DFT results

compound & symmetry & case & functional & work function φ [eV] \\
\hline
Mg3Ni5Pt intermetallic & P6_322 & (10-10) surface & r²SCAN & 4.04 \\